Calculations on CsUH2Cl8 in P-1 with r2SCAN+rVV10 yield a U atomic magnetic moment μ(U) of 1.09 μ_B.

With DFT-r2SCAN, we obtain for Y₂ScMgC in P4/mmm, no. 123 a Sc atomic magnetic moment μ(Sc) of 0.04 μ_B and a Mg atomic magnetic moment μ(Mg) of 0.06 μ_B.

With DFT-r2SCAN, we obtain for NaLi₃Rh₂O₆ in C2/m, no. 12 a Rh atomic magnetic moment μ(Rh) of 0.52 μ_B.

With DFT-r2SCAN, we obtain for Nb₆FeAl₂ in P-62m, no. 189 a Fe atomic magnetic moment μ(Fe) of 0.93 μ_B.